compound	system	theory	remark	result
a-Si<sub>3</sub>N<sub>4</sub> with an areal density of 4.3 per nm² for NH<sub>2</sub> and 4.3 per nm² for NH	reaction [C4H8O]* + Ru(PhEt)(Et-chd) → [C4H8O]Ru(PhEt)* + Et-chd (Ru(PhEt)(Et-chd) = (1-ethyl-1,4-cyclohexadiene)(ethylbenzene)ruthenium) at a full inhibitor layer of butanal (bound by butanal → C4H8O*; 0.9 per nm²), 1.16 nm² periodic slab model	HSE06-D3(BJ)//r2SCAN+rVV10	not checked against measurements; a spectator ligand has slipped on or left its metal; its edge-sharing tetrahedra may be unusually reactive; one patch of a glass that a learned potential made; the slab has a lower form	reaction energy (from the separated reactants to the adsorbed products) 1.16 eV; reaction energy (from the separated reactants to the separated products) 2.11 eV
reaction IrCl3* + Zn* → IrCl2* + ZnCl* on the Ir(111) surface	-	r2SCAN+rVV10//rev-vdW-DF2	this method puts whole depositions too far uphill; a bond is so stretched that an adsorbate may be little more than its pieces	reaction energy (each species adsorbed separately) -0.54 eV
amorphous SiO<sub>2</sub> with 4.1 OH per 100 Å² of surface	reaction Ru(tmm)(CO)3 → Ru(tmm)(CO)2* + CO (Ru(tmm)(CO)3 = tricarbonyl(trimethylenemethane)ruthenium) at a full inhibitor layer of CF3COOH (bound by CF3COOH + OH* → C2O2F3* + H2O; 3.4 per nm²), 1.45 nm² periodic slab model	ωB97M-V//r2SCAN+rVV10	not checked against measurements; one patch of a glass that a learned potential made; the separated products may be too high; the slab has a lower form	reaction energy (from the separated reactants to the separated products) 1.31 eV
CH<sub>2</sub>NCCH(a) → CHCNCH(a) + H(a) on the Ru(10-11) facet	-	optB88-vdW//rev-vdW-DF2	not checked against measurements	reaction energy (each species adsorbed separately) 0.18 eV
bare Mo(110)	reaction [C2H5O]* + Hf(NMe2)4 → NMe2* + [C2H5O]Hf(NMe2)3 (Hf(NMe2)4 = tetrakis(dimethylamido)hafnium) at a full inhibitor layer of ethanol (bound by EtOH → C2H5O* + ½ H2; 5.9 per nm²), less one molecule per cell,, 1.54 nm² cell	r2SCAN+rVV10	not checked against measurements; the reference layer relaxed to a lower form	reaction energy (from the separated reactants to the adsorbed products) -0.47 eV
bond scission step SiH<sub>2</sub>Cl<sub>2</sub>* → SiHCl<sub>2</sub>* + H* on the Co/Si-terminated (100) facet of CoSi at an initial coverage of 8.5 Cl* per nm²	periodic surface cell of 1.17 square nanometres	rev-vdW-DF2	not checked against measurements; the surface itself rearranges; it may split as it lands; the layer rearranges into a higher form than its reference, and a lower one may exist; the products may have a lower form, or attract	reaction energy (each species adsorbed separately) 1.04 eV
surface reaction Ti(CH<sub>3</sub>CH(CH<sub>2</sub>)CH<sub>3</sub>)Cl<sub>3</sub>(ads) → Ti(CH<sub>3</sub>C(CH<sub>2</sub>)CH<sub>3</sub>)Cl<sub>3</sub>(ads) + H(ads) on Al-terminated Al<sub>3</sub>Ti(110)	-	optB88-vdW//rev-vdW-DF2	this method puts whole depositions too far uphill	reaction energy (each species adsorbed separately) 0.45 eV
CHCHCHCCH* dissociation into CHCHCH* and CHC* on the Hf/N-terminated HfN(100) surface	-	RPBE//rev-vdW-DF2	not checked against measurements; the program warned about an electronic state	reaction energy (each species adsorbed separately) 0.47 eV
amorphous HfO2 with 6.7 OH per nm²	reaction O-H* + Ru(C6H6)(chd) → O-Ru(chd)(C6H6·H)* (Ru(C6H6)(chd) = (benzene)(1,3-cyclohexadiene)ruthenium), 1.19 nm² cell	r2SCAN+rVV10	not checked against measurements; one patch of a glass that a learned potential made	reaction energy (from the separated reactants to the adsorbed products, with the surface annealed) -0.29 eV
organosilicate glass (SiCOH) with two methyl groups to three Si (modelled as Si27C18O45H54)	reaction Si-O + HCl → Si-Cl + H-O of one molecule with one Si-O bond, lowest found in a search over such bonds	rev-vdW-DF2 on r2SCAN+rVV10 geometries	the same calculation in r2SCAN+rVV10 missed its lab check on reaction energies; the glass is a bond-switching model	reaction energy (from the free gas and the empty glass, negative if favourable) -0.23 eV
the reaction MoO2(NH2)Br2* → MoO2Br2* + NH2* on Mo/N-terminated β-Mo2N(001)	-	rev-vdW-DF2	this method puts whole depositions too far uphill	reaction energy (each species adsorbed separately) -0.68 eV
reaction Ta(CH3NCH2)(N(CH3)2)* → Ta(N(CH3)2)* + CH3NCH2* on N-terminated ε-TaN(10-11)	-	rev-vdW-DF2	this method puts whole depositions too far uphill	reaction energy (each species adsorbed separately) -0.06 eV